DFT results

CrCu3S4 [P-43m], evaluated at temperature T = 600 K | r²SCAN | frequency below which heat is carried (50%): 33 cm-1 | frequency below which heat is carried (90%): 65 cm-1
NiLuO3 [P2_1/c], evaluated at temperature T = 600 K | r2SCAN+U | frequency below which heat is carried (50%): 63 cm-1 | frequency below which heat is carried (90%): 261 cm-1
Al2Mg2Te2S3 [P-3m1], evaluated at temperature T = 300 K | r2SCAN+rVV10 | frequency below which heat is carried (50%): 66 cm-1 | frequency below which heat is carried (90%): 126 cm-1
stranskiite (CuZn2As2O8), evaluated at temperature T = 600 K | r²SCAN | frequency below which heat is carried (50%): 58 cm-1 | frequency below which heat is carried (90%): 170 cm-1
TaAgTeO6 [P-31c], evaluated at temperature T = 300 K | r²SCAN | frequency below which heat is carried (50%): 59 cm-1 | frequency below which heat is carried (90%): 247 cm-1
rutile MgF2 [P4_2/mnm], evaluated at temperature T = 600 K | r²SCAN | frequency below which heat is carried (50%): 162 cm-1 | frequency below which heat is carried (90%): 342 cm-1
MnErO3 [Pnma], evaluated at temperature T = 300 K | r2SCAN+U | frequency below which heat is carried (50%): 64 cm-1 | frequency below which heat is carried (90%): 372 cm-1
Ba3SeS2 [Immm], at 300 K | r2SCAN+rVV10 | frequency below which heat is carried (50%): 41 cm-1 | frequency below which heat is carried (90%): 85 cm-1
matlockite-type SrBrF, evaluated at temperature T = 600 K | r²SCAN | frequency below which heat is carried (50%): 66 cm-1 | frequency below which heat is carried (90%): 156 cm-1
InMg2SbN4 [Pmn2_1], evaluated at temperature T = 600 K | r²SCAN | frequency below which heat is carried (50%): 68 cm-1 | frequency below which heat is carried (90%): 162 cm-1
ScH2Br [R-3m], evaluated at temperature T = 300 K | r2SCAN+rVV10 | frequency below which heat is carried (50%): 76 cm-1 | frequency below which heat is carried (90%): 199 cm-1
BiLuO4 [C2/c], evaluated at temperature T = 300 K | r²SCAN | frequency below which heat is carried (50%): 59 cm-1 | frequency below which heat is carried (90%): 255 cm-1